Computed values

the aqueous cleavage of the Ga-N bond of Ga(OH)F(H2O)-NHGa(OH)2(H2O) (a cluster model of GaN) by acid hydrolysis with H3O⁺, 3 further explicit waters, etchant at 1 mol/L, hydrolysis | ωB97M-V/C-PCM//B3LYP-D4 (remark: this method missed its lab check; includes the metal's uptake of water; the metal may hold too few waters; forms with a further bridge, which can be much lower, were left out) | Gibbs free energy of association of the separated reactants into the reactant complex at 25 °C -31.7 kJ/mol | ΔGTS (relative to separated reactants, Ga-N breaking, H transfer, T = 25 °C) 32.5 kJ/mol | product-complex free energy at 25 °C, referenced to the free reactants -33.4 kJ/mol
the aqueous cleavage of the Si-N bond of Si(NH2)(OH)2-N(SiH3)2 (a cluster model of silicon nitride) by OH⁻ with N(CH3)4⁺, 3 further explicit waters, etchant at 1 mol/L, its parts already together, associative path | LC-ωPBE-D3(BJ)/SMD//B3LYP-D4 (remark: this method missed its lab check) | Gibbs free energy of association of the separated reactants into the reactant complex at 25 °C -13.5 kJ/mol | Gibbs free energy of the first transition state (Si-O bond formation) relative to the separated reactants at 25 °C 46.9 kJ/mol | Gibbs free energy at 25 °C of adduct intermediate Int1 referenced to the infinitely separated reactants 16.7 kJ/mol | TS2 free energy referenced to the free reactants (H-transfer step, T = 25 °C) 35.8 kJ/mol | Gibbs energy ΔG of the 2nd intermediate (addition complex) relative to the infinitely separated reactants at 25 °C 5.5 kJ/mol | ΔG(separated reactants → adduct IM3) at 25 °C -5.3 kJ/mol
corner-site SiF-Si bond of a Si10 cluster model of H-terminated Si(111), oxidized in water by ClO⁻, multistep oxidation in 1 M etchant with 3 extra explicit solvent waters | ωB97M-V/C-PCM//B3LYP-D4 (remark: this method missed its lab check) | Gibbs free energy of association of the separated reactants into the reactant complex at 25 °C 33.1 kJ/mol | ΔG(INT) vs. separated reactants (adduct, 25 °C) 22.5 kJ/mol | Gibbs energy of the second transition state relative to the separated reactants (Si-O forms, Si-Si breaks and O-Cl breaks, 25 °C) 29.0 kJ/mol | product-complex free energy at 25 °C, referenced to the free reactants -458.5 kJ/mol
aqueous Ga-N scission with the HF/H₃O⁺ pair as the etchant (Ga(OH)F(H₂O)-NHGa(OH)₂(H₂O) cluster for GaN), pathway with the new ligand coordinating to the metal first, 3 additional explicit waters, preformed etchant complex at 1 mol/L | ωB97M-V/SMD//B3LYP-D4 (remark: this method missed its lab check; includes the metal's uptake of water; the metal may hold too few waters; forms with a further bridge, which can be much lower, were left out) | Gibbs free energy of association of the separated reactants into the reactant complex at 25 °C -38.1 kJ/mol | Gibbs energy with respect to the infinitely separated reactants of the intermediate with the bond intact and a new group other than water coordinated to the metal at 25 °C -57.8 kJ/mol | G(TS2) − G(separated reactants) for Ga–N bond breaking with H transfer at 25 °C 15.3 kJ/mol | product-complex free energy at 25 °C, referenced to the free reactants -94.8 kJ/mol